Compound; Case; Functional; Remark; Minimum energy thermochemically required for the reaction at 0 K [eV]
the gas-phase dissociative ionization e⁻ + ReO2F3 → ReOF3⁺ + O + 2 e⁻; -; CCSD(T)//ωB97X-D3(BJ); "not checked against measurements; some of this molecule's thresholds have a large triples correction"; 15.47
the gas-phase dissociative electron attachment e⁻ + MnCp(CO)(NCMe) → Mn(CO)(NCMe) + Cp⁻; NCMe: acetonitrile; ωB97M-V//ωB97X-D3(BJ); "not checked against measurements; a ground state's spin is unsure; spin-contaminated"; 1.28
the gas-phase dissociative electron attachment e⁻ + SiF3(iPr-amd) → SiF2(iPr-amd) + F⁻; iPr-amd: N,N'-diisopropylacetamidinato; PBE0-D3(BJ)//ωB97X-D3(BJ); not checked against measurements; 3.43
gas-phase dissociative electron attachment e⁻ + YCl2(NHtBu) → YCl2⁻ + NHtBu; -; ωB97M-V//ωB97X-D3(BJ); not checked against measurements; 2.56